## BC2N [R3m, rhombohedral]
PBE results
formation energy: -0.34 eV/atom

## Li5NiN3 [Cm]
r²SCAN results
formation energy: -0.31 eV/atom

## LiMgNi2B2 [P6222, hexagonal], non-spin-polarized
r²SCAN results
formation energy: -0.26 eV/atom

## Mn3Fe3SiP2 [P-62m, hexagonal]
r²SCAN results
formation energy: -0.48 eV/atom

## SeOBr2 [Pmn21, orthorhombic]
r2SCAN+D4 results
formation energy: -0.36 eV/atom
measured: SeOBr2 (phase not stated): formation enthalpy -140 kJ/mol, or -0.36275 eV/atom (298.15 K)

## La2MgRuO6 [R-3]
r²SCAN results
formation energy: -2.87 eV/atom

## Zn2Hf3Ta2O13 [P1, triclinic]
HSE06 results
formation energy: -2.91 eV/atom

## S2O3F2 [P1, triclinic]
r2SCAN+D4 results
formation energy: -1.21 eV/atom